At the DFT-PBEsol level, Si substituting for Sc in ScAl2N3 (P63mc) (1 in 6) (remark: doubtful: the moment doesn't fit the electron count, so bands are partly filled on this k-mesh) shows a total spin moment per cell of 0.840 Bohr magnetons and a maximum site-projected spin moment of 0.125 Bohr magnetons.
At the SCAN level, F substituting for O (next to 2 Hf) in HfZrO4 (P-4m2) (25% F) (remark: doubtful) shows a total spin moment per cell of 0.143 Bohr magnetons and a maximum site-projected spin moment of 0.092 Bohr magnetons.
At the AM05 level, the neutral gallium vacancy (site 1 of 2) in InGa₂AlO₆ (R3) (40-atom supercell) shows a total spin moment per cell of 3 Bohr magnetons and a maximum site-projected spin moment of 0.414 Bohr magnetons.
According to DFT-PBEsol, niobium replacing hafnium (site 1 of 2) in HfSiC₂ (Cm) ((112̄0) biaxial strain ε∥ = -1.5% (ordered-cell indexing), 1 of 8 sublattice sites) has a total spin moment per cell of 0.996 Bohr magnetons and a maximum site-projected spin moment of 0.168 Bohr magnetons.
At the DFT-PBE level, a neutral Fe vacancy in Sc2BiFeO6 (R3) (40-atom cell) shows a total spin moment per cell of 14 Bohr magnetons and a maximum site-projected spin moment of 3.751 Bohr magnetons.
According to DFT-PBEsol, a neutral P vacancy (next to 3 Ga and 1 P) in GaAlP2 (R3m) (28-atom cell) (remark: doubtful) has a total spin moment per cell of 0.332 Bohr magnetons and a maximum site-projected spin moment of 0.018 Bohr magnetons.
According to PBEsol+U, bismuth replacing titanium in tetragonal PTO (1 out of 6) has a total spin moment per cell of 1 Bohr magnetons and a maximum site-projected spin moment of 0.249 Bohr magnetons.
At the rev-vdW-DF2 level, Sn substituting for Sb (site 2 of 2) in a sheet of GeSb2Se4 (1 in 8) (remark: doubtful) shows a total spin moment per cell of 0.154 Bohr magnetons and a maximum site-projected spin moment of 0.013 Bohr magnetons.
According to PBE0, iodine replacing selenium in ordered WS₁.₅Se₀.₅ (Pmn2₁) (1 out of 4) (remark: doubtful) has a total spin moment per cell of 1 Bohr magnetons.
According to DFT (LDA), a neutral zirconium interstitial in HfZrN₂Cl₂ (R3m) (24-atom supercell) has a total spin moment per cell of 1.944 Bohr magnetons and a maximum site-projected spin moment of 1.216 Bohr magnetons.
According to PBE+D3, Se substituting for I (site 3 of 6) in 6H-CdI2 (P3m1) (16.7% Se) has a total spin moment per cell of 1 Bohr magnetons and a maximum site-projected spin moment of 0.396 Bohr magnetons.
According to DFT-PBE, aluminum replacing silicon (site 2 of 3) in ordered Ge₁.₅Si₁.₅N₄ (Pm) (1 out of 6) (remark: doubtful: the moment doesn't fit the electron count, so bands are partly filled on this k-mesh) has a total spin moment per cell of 0.506 Bohr magnetons and a maximum site-projected spin moment of 0.216 Bohr magnetons.